Calculated properties

crystal, symmetry, method, remark, result
alpha-ZnCl₂, -, r2SCAN+rVV10, -, magnitude of CQ(Cl) 24.1 MHz; highest Cl NQR frequency 13.3 MHz
YRu₂Zn₃, "P6/mmm, hexagonal", r2SCAN meta-GGA, -, formation enthalpy -0.23 eV atom⁻¹
Sc₃Ru₂Zn, "P4/mmm, tetragonal", r2SCAN meta-GGA, "metallic, and in good metals electrons carry most of the heat", Wiedemann–Franz estimate of κe at room temperature 64 W/(m·K); bulk-to-shear modulus ratio 2.22; longitudinal elastic wave velocity (vl) 5.34 km s⁻¹; sound velocity vT (shear mode) 2.83 km s⁻¹; average speed of sound 3.16 km s⁻¹; ΘD 366 K; minimum lattice thermal conductivity 0.92 W/(m·K)
Y₂AuIn, "P4/mmm, tetragonal", r2SCAN meta-GGA, -, wavelength of the dip in reflectivity 450 nm; reflectance at the local minimum of the reflection spectrum 49 %
Y₂CoIr₄P₃, "P4̄m2, tetragonal", r2SCAN meta-GGA, -, Y 4d contribution to N(EF) in states per eV per Y atom 0.29; Co 3d contribution to N(EF) in states per eV per Co atom 1.60; Ir 5d contribution to N(EF) in states per eV per Ir atom 0.24; P 3p contribution to N(EF) in states per eV per P atom 0.14
Sc₄SbAsTe₂, "P2/m, monoclinic", r2SCAN meta-GGA, -, "ħω_p (intraband, unscreened) 3.45 eV; smallest principal value of unscreened ħω_p 2.92 eV; lowest plasmon energy ħω_pl 16.50 eV; fraction of incident sunlight absorbed by an opaque specimen 61 %; visible transmittance T_vis at a film thickness of 10 nm 43 %; width of the photon-energy range with hyperbolic dispersion 0.00 eV"
AgAu₆Ga, "P4/mmm, tetragonal", r2SCAN meta-GGA, -, imaginary dielectric function ε2 (interband only) at 3 eV 9.4; imaginary dielectric function ε2 (interband only) at 5 eV 5.1
Ba₂FeO₄, "I4/mmm, tetragonal", r2SCAN+U, -, transport spin polarization 100 %
ScPtIn₂, "Cmcm, orthorhombic", r2SCAN meta-GGA, -, "ħω_p (intraband, unscreened) 3.83 eV; smallest principal value of unscreened ħω_p 3.55 eV; lowest plasmon energy ħω_pl 12.63 eV; localized surface plasmon resonance quality factor −ε1/ε2 at 633 nm 0.03; fraction of incident sunlight absorbed by an opaque specimen 43 %; visible transmittance T_vis at a film thickness of 10 nm 24 %"
Cu₂ZnGeSe₂S₂, "Fmm2, orthorhombic", r2SCAN meta-GGA, -, energy separation between the two highest valence bands 0.01 eV
K₄NaCuO₂S, "P4/mmm, tetragonal", r2SCAN+rVV10, -, mh* (ab plane) 3.7 m₀
NaTl₂IrF₆, "Fm3̄m, cubic", r2SCAN shifted to the HSE06 gap, -, "n(0) 1.77; optical permittivity ε_opt 3.15; refractive index at 589 nm 1.80; Abbe number 42; E_onset (direct absorption, α = 1/μm) 4.14 eV; calculated onset energy in excess of the band gap Eg 0.49 eV"
CdIr₂S₄, "Fd3̄m, cubic", HSE06 hybrid DFT, -, calculated VBM–CBM gap 2.14 eV
C₁₇H₁₅NO₄, "P1, triclinic", r2SCAN+rVV10, -, "electron occupation of the 2p subshell per nitrogen atom 1.9; nitrogen 2p band centre (filled states only, valence band top at zero) -7.68 eV"
Y₅AlSe₄, "I4/m, tetragonal", r2SCAN meta-GGA, -, electron occupation of the 4d subshell per yttrium atom 2.1; electron occupation of the 3p subshell per aluminum atom 2.5; centre of gravity of the occupied Al 3p states with respect to the Fermi energy -1.31 eV; electron occupation of the 4p subshell per selenium atom 4.6; centre of gravity of the occupied Se 4p states with respect to the Fermi energy -4.89 eV
LaGa₂Br₅, "C2/c, monoclinic", r2SCAN+rVV10, -, shortest Ga–Br distance 2.86 Å; shortest La–Br distance 2.92 Å